Computed values

With LDA, we obtain for Pca21-phase ZrO$_2$ doped with 3.12% Y and 3.12% Ga (cation-site basis) and containing 1.56% compensating O vacancies (O-site basis) (stress-free, one quasi-random Zr30YGaO63 cell, single domain, axis 1 the long one and 3 along the polarization as counted from fluorite) (remark: not checked against measurements) a piezoelectric stress coefficient e$_{33}$ of -1.38 C m⁻², a piezoelectric stress coefficient e$_{31}$ of -0.29 C m⁻², a piezoelectric stress coefficient e$_{32}$ of -1.48 C m⁻², a piezoelectric stress coefficient e$_{15}$ of 0.01 C m⁻² and a piezoelectric stress coefficient e$_{24}$ of 0.91 C m⁻².

Calculations on the reaction [C6H6N]* + Ru(dmbd)(CO)3 → [C6H6N]Ru(dmbd)(CO)2* + CO (Ru(dmbd)(CO)3 = tricarbonyl(2,3-dimethylbutadiene)ruthenium) at a full inhibitor layer of aniline (bound by aniline → C6H6N* + ½ H2; 4.5 per nm²) on clean (100)-oriented TiN surface (1.78 nm² cell, gas at 10 Pa) with transition-state theory on r²SCAN+rVV10 (remark: not checked against measurements; from a constrained structure, not a true saddle; its electronic state is in doubt; the final products' energy is unknown; with estimated vibrations) yield a log10 of the net rate per site in s⁻¹ at 150 °C, for this reaction in the absence of competing ones of -55.3, a log10 of the net rate per site in s⁻¹ at 250 °C, for this reaction in the absence of competing ones of -45.4 and a log10 of the net rate per site in s⁻¹ at 350 °C, for this reaction in the absence of competing ones of -38.6.